DFT results

We ran PBE on CoPdCu in P-3m1, #164 and found that its net magnetic moment μ is 0.6 μB per atom.
When a freestanding sheet of HfZrTiSe6 (under an in-plane biaxial strain of -1.2%) is calculated with PBE, the computed band gap is 0.0 eV.
We ran SevenNet-0 (machine-learned potential) on cubic Laves phase HfZn2 and found that its arithmetic mean of the Voigt and Reuss shear moduli is 28.91 GPa, its aggregate Young's modulus Y (VRH) is 80.04 GPa, its elastic stiffness constant C11 is 154.0 GPa, its elastic stiffness constant C12 is 96.16 GPa, its elastic stiffness constant C44 is 28.89 GPa and its polycrystalline Poisson's ratio ν (Hill average) is 0.385.
We ran r²SCAN on LaYO3 in P-3m1, #164 and found that its lowest zone-centre optic mode frequency (negative when imaginary) is 70.56 cm-1, its mean high-frequency relative permittivity is 4.325, its long-wavelength refractive index n_∞ averaged over polarisation directions is 2.080 and its birefringence Δn (n_e − n_o) is -0.028.
When ordered Ga0.5Al0.5P0.5Sb0.5 in I2_12_12_1, #24 (under +3.6% shear between [100] and [001]) is calculated with PBEsol, the reciprocal of the direction-averaged inverse hole effective mass is 0.149 m_0.
When B2 CoFe in Pm-3m, #221 (uniaxially strained by -1% along [110]) is calculated with CHGNet 0.3.0 (machine-learned potential), the energy difference ΔE with respect to the unstrained lattice is -1.238 meV per atom and the uniaxial tensile stress (negative in compression) is 2.430 GPa.
We ran r²SCAN+rVV10 on Sn2SiC in P-6m2, #187 and found that its volume per atom is 25 Å^3/atom.
We ran PET-MAD-S 1.6 (machine-learned potential) on TiSi in Cmmm, #65 (uniaxially strained by -1.6% along [001]) and found that its volume per atom is 14 Å^3/atom.
We ran optB88-vdW on Hf3MoTi2N6 in C2/m, #12 and found that its volume per atom is 11 Å^3/atom.
We ran PBE on β-MoGe2 in I4/mmm (remark: doubtful: it includes the strain energy of another functional's geometry) and found that its energy difference ΔE with respect to the Pnma phase is 20.77 meV per atom.
When a sheet of WTe2 (+0.8% uniaxial strain in its plane, at right angles to a shortest lattice vector) is calculated with PBEsol, the energy difference ΔE with respect to the unstrained lattice is 0.595 meV per atom and the in-plane uniaxial stress (+ tensile, − compressive) is 0.754 N/m.
We ran PBEsol on Na3Li3Cl4I2 in P2/m, #10 (biaxial ε_∥ = +1.5%, (100) plane) and found that its electron effective mass m* is 0.40 m_0.
We ran PBE on NaYBi6 in P4/mmm, #123 (P = 3 GPa) and found that its density of states within about 0.2 eV of the Fermi energy is 0.453 states/eV per atom.
When Ba2CoNbO6 in P4/mmm is calculated with PBE, the density of states within about 0.2 eV of the Fermi energy is 0.289 states/eV per atom and the maximum local spin moment is 2.385 Bohr magnetons.
When NiAs2O6 in P-31m, #162 is calculated with PBE (remark: doubtful), the computed band gap is 1.1 eV.
We ran PBE on WS2 in R-3m, #166 and found that its density of states within about 0.2 eV of the Fermi energy is 0.347 states/eV per atom and its mean Fermi velocity ⟨v_F⟩ is 4.569 10⁵ m/s.